Calculated properties

| Formula | Symmetry | Case | Functional | Remark | Result |
|---|---|---|---|---|---|
| ordered Sn<sub>0.0625</sub>Ge<sub>0.8125</sub>Si<sub>0.125</sub> | P3m1, no. 156 | neutral missing Ge atom (site 8 of 13), 64-atom supercell, elemental reference states | DFT-r2SCAN | doubtful: it includes the strain energy of another functional's geometry | formation energy 1.78 eV |
| NiIn<sub>2</sub> (101) surface | I4/mcm, no. 140 | 6.3 Å slab | SevenNet-l3i5 (machine-learned potential) | - | specific surface energy 0.57 J/m² |
| MgZn<sub>5</sub>O<sub>6</sub> | P3m1, no. 156 | neutral missing O atom (site 3 of 6), 36-atom supercell, elemental reference states | RPBE | doubtful: it includes the strain energy of another functional's geometry | formation energy 5.09 eV |
| TaVWSi6 | I4mm | (110) surface, 6.8 Å film | MACE-MPA-0 (machine-learned potential) | - | specific surface energy 1.75 J/m² |
| MgO (magnesium oxide) | Fm-3m, no. 225 | neutral Li interstitial, O-rich limit, 54-atom supercell | PBEsol+D3(BJ) | doubtful: it includes the strain energy of another functional's geometry | formation energy 5.39 eV |
| YRu<sub>2</sub>P<sub>2</sub> (100) surface | I4/mmm, no. 139 | 10.0 Å slab | DFT-PBEsol | - | mean distance to the closest neighbouring atom 2.431 Å; separation of the film's two opposite outermost atomic planes 8.214 Å; min. internuclear distance 2.251 Å |
| BiPO<sub>4</sub> (bismuth phosphate) | Cmcm, no. 63 | (001) facet, 14.4 Å slab | PET-MAD-S 1.6 (machine-learned potential) | - | specific surface energy 0.41 J/m² |
| PtTe<sub>2</sub> (platinum ditelluride) | - | P atom occupying a Te lattice site in a sheet, dopant: P, 4.17% | PW91 | - | EA 4.56 eV |
| ordered GeS<sub>0.5</sub>Se<sub>0.5</sub> | Pmc2<sub>1</sub>, no. 26 | freestanding sheet, N = 2 layers | HSE06@PBE | doubtful | EA 3.21 eV |
| HfSe | P-6m2, no. 187 | - | DFT (LDA) | - | electronic DOS in a window of about ±0.2 eV centered on the Fermi energy 0.099 states/eV per atom |
| ordered Zr<sub>0.5</sub>Ti<sub>0.5</sub>Te<sub>2</sub> | P2/m, no. 10 | - | DFT (LDA) | doubtful: the k-mesh, or the interpolation on it, may be too coarse | electronic DOS in a window of about ±0.2 eV centered on the Fermi energy 0.385 states/eV per atom |
| ordered Sn<sub>0.25</sub>Ge<sub>0.25</sub>Si<sub>0.5</sub>O<sub>2</sub> | C2, no. 5 | neutral missing O atom (site 3 of 4), 24-atom supercell, elemental reference states | DFT-PBEsol | - | formation energy 3.51 eV |
| Be<sub>2</sub>BiI (11-20) surface | P3m1, no. 156 | 4.1 Å slab | DFT-PBEsol | doubtful: the cells may differ in a second way, such as a distortion that only some of them made, so their differences needn't come from the stated change | EA 3.10 eV |
| WMoSe4 | Pmmn | sheet, 3 layers | WC | - | VBM depth below vacuum 4.96 eV |
| LaYC<sub>2</sub>I<sub>2</sub> | Cm, no. 8 | - | MACE-MPA-0 (machine-learned potential) | doubtful: it includes the strain energy of another functional's geometry | formation energy from the elements -1.00 eV/atom |
| SrPd<sub>2</sub>Ge<sub>2</sub> | I4/mmm, no. 139 | neutral missing Pd atom, 25-atom supercell, elemental reference states | PET-OMAD-S (machine-learned potential) | - | formation energy 1.47 eV |
| ScNbRu<sub>2</sub>Si<sub>2</sub> | Pmn2<sub>1</sub>, no. 31 | - | PET-OMat-S (machine-learned potential) | - | formation energy from the elements -0.76 eV/atom |
| rock-salt strontium sulfide (001) surface | - | 8.9 Å slab | HSEsol | - | VBM depth below vacuum 5.18 eV |
| ordered In<sub>0.5</sub>Ga<sub>0.5</sub>As<sub>0.5</sub>Sb<sub>0.5</sub> | P3m1, no. 156 | - | DFT-PBE | - | V/N 30.0 Å^3/atom |
| LiBeAs (100) surface | P4/nmm, no. 129 | 9.4 Å slab | DFT-PBE | - | VBM depth below vacuum 4.21 eV |
| RuPdSi<sub>4</sub> | R-3m, no. 166 | neutral Si on the Ru site, 24-atom supercell, elemental reference states | DFT (LDA) | doubtful: it includes the strain energy of another functional's geometry | formation energy 1.60 eV |
| Mn<sub>2</sub>NiAg (110) surface | P4/mmm, no. 123 | 4.1 Å slab | DFT-PBE | doubtful | electronic DOS in a window of about ±0.2 eV centered on the Fermi energy 0.532 states/eV per atom; spin polarisation of the electronic states near the Fermi level -44.34 % |
| AuCuO | Cmme | neutral Au vacancy, 24-atom cell, from the pure elements | DFT-PBEsol | doubtful | formation energy -0.25 eV |
| hcp iridium | P6<sub>3</sub>/mmc, no. 194 | neutral lattice vacancy, 36-atom supercell | DFT-PBEsol | - | electronic DOS in a window of about ±0.4 eV centered on the Fermi energy 1.155 states/eV per atom |
| ordered Mg<sub>0.125</sub>Cd<sub>0.375</sub>Zn<sub>0.5</sub>O | Cm, no. 8 | Cu atom occupying a Zn lattice site (site 1 of 3), dopant: Cu, 25% | DFT-PBEsol | - | total magnetic moment per cell 1 μB; maximum atom-resolved spin moment 0.554 μB |
| MoNi4 | I4/m | (110) surface, 8.1 Å film | WC | doubtful: it includes the strain energy of another functional's geometry | specific surface energy 2.85 J/m² |
| MoGeSi | I4mm | (110) surface, 9.3 Å film | DFT-PBE | - | work function 4.24 eV |
| cubic strontium titanate | Pm-3m, no. 221 | Cl atom occupying an O lattice site, 1 out of 24 | SevenNet-l3i5 (machine-learned potential) | - | ΔE<sub>sub</sub> 3.56 eV |
| ordered Cd<sub>0.6</sub>Hg<sub>0.4</sub>S<sub>0.8</sub>Se<sub>0.2</sub> | Cm, no. 8 | neutral Cu interstitial, 30-atom supercell | PBE+D4 | - | calculated largest spacing between adjacent energy levels near the Fermi level 0.246 eV; calculated energy of the lowest unoccupied state relative to the highest occupied state 0.000 eV |
| ordered SnSTe<sub>0.75</sub>Se<sub>0.25</sub> | P3m1, no. 156 | - | PET-MAD-S 1.6+D3(BJ) (machine-learned potential) | - | frequency of the lowest Γ-point optical mode (negative values denote imaginary frequencies) 63.96 cm⁻¹ |
| V<sub>5</sub>B<sub>2</sub>Si | I4/mcm, no. 140 | C atom occupying a B lattice site, dopant: C, 25% | DFT-r2SCAN | - | cell length a 5.727 Å; cell length c 10.67 Å; average distance from the dopant site to its nearest neighbor 1.883 Å; relative variation of the volume per atom -1.460 % |
| ordered Sn<sub>0.5</sub>Ge<sub>0.5</sub>Se | Pmc2<sub>1</sub>, no. 26 | freestanding sheet, number of layers: 1 | SCAN | - | harmonic mean of the directional hole effective masses 0.199 m_e |